DFT results

compound & case & method & result \\
\hline
intermediate in the aqueous cleavage of the Si-F bond of SiH3-F by acid hydrolysis with H3O⁺ & 3 further explicit waters, etchant at 1 mol/L, associative path; at this point: adduct & B3LYP-D4/C-PCM & interatomic distance r(Si-F) for the bond to the departing group 1.681 Å; internuclear separation R(Si–O) of the new bond 2.274 Å; entering group–reaction centre–leaving group bond angle 178 degrees \\
the reaction C2H2* + O* → CHC* + OH* on Ru(10-15) & - & RPBE//rev-vdW-DF2 & transition-state energy relative to the separately adsorbed reactants 1.64 eV \\